* Fe1 Mn2 O12 P3 (space group Pm): r²SCAN+U crystallographic density Dx 3.64 g cm⁻³, energy above the convex hull of competing phases 13 meV atom⁻¹
* ThGeTe4 (space group Cmc21): r²SCAN+rVV10 crystallographic density Dx 6.69 g cm⁻³, energy above the convex hull of competing phases 33 meV atom⁻¹, E_coh per atom 4.16 eV atom⁻¹
* Ge2 Ti3 (space group P4/mbm): r2SCAN meta-GGA crystallographic density Dx 6.00 g cm⁻³, energy above the convex hull of competing phases 45 meV atom⁻¹, E_coh per atom 5.06 eV atom⁻¹, density of states at the Fermi level 0.66 per eV per atom
* Li2 Pb2 S3 (space group R-3m): r²SCAN+rVV10 crystallographic density Dx 5.70 g cm⁻³, energy above the convex hull of competing phases 25 meV atom⁻¹, E_coh per atom 3.67 eV atom⁻¹
* La4Pb2Bi (space group I-42d): r²SCAN+rVV10 crystallographic density Dx 8.18 g cm⁻³, energy above the convex hull of competing phases 6 meV atom⁻¹, E_coh per atom 4.60 eV atom⁻¹, density of states at the Fermi level 0.73 per eV per atom
* Zn2GeSiN4 (space group P21): r²SCAN+rVV10 crystallographic density Dx 5.55 g cm⁻³, energy above the convex hull of competing phases 6 meV atom⁻¹, E_coh per atom 4.62 eV atom⁻¹
* Cd5 O6 Zn1 (space group C2/m): r2SCAN meta-GGA crystallographic density Dx 8.02 g cm⁻³, energy above the convex hull of competing phases 43 meV atom⁻¹, E_coh per atom 3.25 eV atom⁻¹
* hexagonal WSi2: r²SCAN+rVV10 crystallographic density Dx 10.01 g cm⁻³, energy above the convex hull of competing phases 72 meV atom⁻¹, E_coh per atom 6.27 eV atom⁻¹; vs experimental value: density = 10.12 g/cm³ (CrSi2 type (C40), X-ray density)
* N2 V3 (space group P63/mmc): r2SCAN meta-GGA crystallographic density Dx 6.23 g cm⁻³, energy above the convex hull of competing phases 143 meV atom⁻¹, E_coh per atom 5.77 eV atom⁻¹, density of states at the Fermi level 0.72 per eV per atom
* Cu1 Si2 Y1 (space group Cmcm): r2SCAN meta-GGA crystallographic density Dx 5.15 g cm⁻³, energy above the convex hull of competing phases 52 meV atom⁻¹, E_coh per atom 4.95 eV atom⁻¹, density of states at the Fermi level 0.17 per eV per atom
* Ir1 Te1 Y2 (space group R-3m): r²SCAN+rVV10 crystallographic density Dx 7.89 g cm⁻³, energy above the convex hull of competing phases 102 meV atom⁻¹, E_coh per atom 5.85 eV atom⁻¹, density of states at the Fermi level 0.62 per eV per atom
* Mg1 Ni1 Si2 (space group P21/m): r2SCAN meta-GGA crystallographic density Dx 3.92 g cm⁻³, energy above the convex hull of competing phases 35 meV atom⁻¹, E_coh per atom 4.23 eV atom⁻¹, density of states at the Fermi level 0.28 per eV per atom
* Hg2 In2 Te1 (space group R-3m): r²SCAN+rVV10 crystallographic density Dx 8.92 g cm⁻³, energy above the convex hull of competing phases 18 meV atom⁻¹, E_coh per atom 2.01 eV atom⁻¹, density of states at the Fermi level 0.29 per eV per atom
* Zr23RuN12 (space group Pmm2): r2SCAN meta-GGA crystallographic density Dx 6.86 g cm⁻³, energy above the convex hull of competing phases 91 meV atom⁻¹, E_coh per atom 6.72 eV atom⁻¹, density of states at the Fermi level 0.39 per eV per atom
* Hf1 Mo1 N2 (space group Pnma): r2SCAN meta-GGA crystallographic density Dx 11.59 g cm⁻³, energy above the convex hull of competing phases 17 meV atom⁻¹, E_coh per atom 6.65 eV atom⁻¹, density of states at the Fermi level 0.25 per eV per atom
* Ca1 Pb15 Te16 (space group Im-3m): HSEsol crystallographic density Dx 8.08 g cm⁻³, energy above the convex hull of competing phases 5 meV atom⁻¹
* Al1 Au1 Nd1 (space group Pnma): r2SCAN meta-GGA crystallographic density Dx 9.18 g cm⁻³, energy above the convex hull of competing phases -16 meV atom⁻¹, density of states at the Fermi level 0.71 per eV per atom
* Cu1 Ga1 Mg2 S4 (space group I-42m): r2SCAN meta-GGA crystallographic density Dx 3.13 g cm⁻³, energy above the convex hull of competing phases 38 meV atom⁻¹, E_coh per atom 3.90 eV atom⁻¹
* Bi1 Ca2 (space group I4/mmm): r2SCAN meta-GGA crystallographic density Dx 4.84 g cm⁻³, energy above the convex hull of competing phases -6 meV atom⁻¹, E_coh per atom 3.08 eV atom⁻¹
* O′3-type Na3Co2SbO6: r2SCAN meta-GGA crystallographic density Dx 5.08 g cm⁻³, E_coh per atom 4.31 eV atom⁻¹
* Pd2AuSn2 (space group P3m1): r2SCAN meta-GGA crystallographic density Dx 11.02 g cm⁻³, energy above the convex hull of competing phases 45 meV atom⁻¹, E_coh per atom 3.99 eV atom⁻¹, density of states at the Fermi level 0.33 per eV per atom
* Cl6 Gd1 Na2 Tl1 (space group P21): r2SCAN meta-GGA crystallographic density Dx 3.76 g cm⁻³, energy above the convex hull of competing phases 20 meV atom⁻¹, E_coh per atom 3.73 eV atom⁻¹
* Nb1 O2 Sc1 (space group P21/m): r2SCAN meta-GGA crystallographic density Dx 5.16 g cm⁻³, energy above the convex hull of competing phases 202 meV atom⁻¹, E_coh per atom 6.80 eV atom⁻¹, density of states at the Fermi level 0.14 per eV per atom
* Zr7Pd16Ga8Po (space group Fm-3m): GGA-PBEsol crystallographic density Dx 9.82 g cm⁻³, energy above the convex hull of competing phases 106 meV atom⁻¹, density of states at the Fermi level 0.74 per eV per atom